Simulation summary

According to GGA-PBEsol, the (010) facet of Pd$_2$AsTe (P2$_1$/c) (t$_{film}$ = 12.9 Å) has a work function of 4.93 eV.

According to vdW-DF3-opt1, the (10$\bar{1}$1) facet of Ru$_5$Ni$_2$ (R$\bar{3}$m) (t$_{film}$ = 11.4 Å) has a work function of 5.01 eV.

According to HSE, a (100) surface slab of Ta$_2$WB$_2$ (approximately 12 Å thick, indexed in the ordered unit cell, with Nb on the outermost Ta sites) has a work function of 4.05 eV.

At the HSE level, the (110) facet of NiSe$_2$ (I4$_1$/amd) (t$_{film}$ = 9.7 Å) shows a work function of 5.18 eV.

According to TM, a (110) surface slab of HfCu$_2$In (≈9 Å thick, Cu → Au substitution at the outermost Cu sites) has a work function of 4.78 eV.

According to GGA-PBEsol, the (100) facet of Sn$_2$HgBi$_2$ (P4/mbm) (t$_{film}$ = 8.6 Å) (remark: doubtful) has a work function of 4.19 eV.

According to WC, the (11$\bar{2}$0) facet of Ba$_2$Pt (R$\bar{3}$m) (t$_{film}$ = 11.3 Å) has a work function of 2.26 eV.

According to GGA-PBEsol, the (110) facet of W$_5$Mo$_3$ (P4/mmm) (t$_{film}$ = 4.4 Å) has a work function of 4.56 eV.

According to GGA-PBEsol, the (100) surface of Hf6CN5 (C2/m) (20.3 Å film) has a work function of 2.28 eV.

According to PBEsol+SOC, the (110) facet of IrNiCu$_2$ (P4mm) (t$_{film}$ = 3.7 Å) (remark: doubtful) has a work function of 5.09 eV.

According to GGA-PBEsol, the (10-10) surface of KBiTe2 (R-3m) (3.9 Å film) has a work function of 4.21 eV.

According to MS-B86bl, the (110) facet of LaYNi$_2$Ge$_4$ (Amm2) (t$_{film}$ = 7.4 Å) has a work function of 3.61 eV.

At the r²SCAN level, the (100) facet of CaRuBN (P4/nmm) (t$_{film}$ = 5.4 Å) shows a work function of 3.86 eV.

According to BEEF-vdW, the (110) surface of DyS (Fm-3m) (3.9 Å film) (remark: not the ground state) has a work function of 2.85 eV.

According to BEEF-vdW, the (110) facet of Ag$_2$CuIn$_4$ (C2/m) (t$_{film}$ = 8.1 Å) has a work function of 4.18 eV.

At the r²SCAN level, the (110) surface of Ag2CuAl (P4mm) (4.3 Å film) shows a work function of 4.46 eV.